Q: What does rev-vdW-DF2 give for the reaction RhO(Cp)* → Rh(Cp)* + O* on Rh(111)?
A: The Rh-O bond length in the transition state (breaking bond) is 2.47 Å, the magnitude of the TS imaginary frequency with the slab atoms held fixed is 120 cm^-1, the net QTAIM charge on the adsorbate in the transition state is -0.37 e and the ZPE difference between transition state and initial state is -0.02 eV.